DFT results

crystal; method; remark; one-step enthalpic barrier at 298 K [kJ mol⁻¹]
the gas-phase reaction GeCl3(NHEt) → GeHCl3 + HN=CHMe; r²SCAN-D4//PBE0-D3(BJ); not checked against measurements; 260.9